First-principles data

tetragonal Ga$_{2}$CdGeN$_{4}$ (I$\bar{4}$), (001) biaxial strain, ε = +0.75%; DFT (PBEsol); strain normal to the (001) plane -0.857 %